ordered Si0.5Ge0.5 [Pmm2, #25], -1.5% biaxial strain parallel to (001) by GFN1-xTB (tight binding) → atomic volume 22.8 A^3/atom